DFT results

ScIn2AlO6 in R3
functional: PBEsol
formation energy: -2.5 eV/atom

ScMg2 in I41/amd
functional: PET-OMat-S (machine-learned potential)
volume: 23 Å³/atom

MnCa₃O₄ in No. 12
functional: LDA+U
volume: 12 Å³/atom

NiCo₂RuSi₄ in No. 166
functional: PBE
density of states within about 0.2 eV of the Fermi level: 0.391 states/eV per atom

Pb3Zr2SnO9 in Cm
functional: PBEsol
calculated band gap: 3.0 eV

B2 AlIr in No. 221
functional: LDA
remark: doubtful
density of states within about 0.2 eV of the Fermi level: 0.233 states/eV per atom
mean Fermi velocity: 4.055 10⁵ m/s

GeSiO₄ in No. 65, (001) plane strained biaxially by -2%
functional: HSE03
calculated band gap: 5.0 eV

NiFeB₂ in No. 26
functional: MACE-MPA-0 (machine-learned potential)
volume: 8 Å³/atom

antiperovskite NiFe₃N
functional: PBE
density of states at the Fermi level: 1.008 states/eV per atom
spin polarisation near the Fermi level: -42.64 %
largest spin moment on one atom: 2.246 μB

GeS₂ in No. 137
functional: r2SCAN
remark: doubtful: it includes the strain energy of another functional's geometry
energy relative to the I-42d structure: 32.62 meV/atom

1T-MoTe₂ in No. 164, at 1 gigapascals
functional: LDA
remark: doubtful: it includes the strain energy of another functional's geometry
enthalpy relative to the trigonal prismatic (2H) structure: 180.2 meV/atom

Mo₇CrN₈ in No. 156
functional: WC
volume: 10 Å³/atom

ZnV2O6 in C2, +2.4% biaxial strain in the (001) plane
functional: r2SCAN
remark: doubtful: this method may have relaxed the cell to another structure than the given one
mean electron effective mass: 5.34 m_e

L12 NiPt₃, (001) plane strained biaxially by +1%
functional: SevenNet-l3i5 (machine-learned potential)
volume: 15 Å³/atom

MoWS₂Se₂ in No. 187, under uniaxial strain of +1% in the [1-100] direction
functional: r2SCAN+D3(BJ)
energy relative to the unstrained cell: 1.158 meV/atom
uniaxial stress, positive in tension: 2.017 GPa

Pt₈Co₅Fe₃ in No. 38
functional: PBEsol
net magnetic moment: 1.3 μB/atom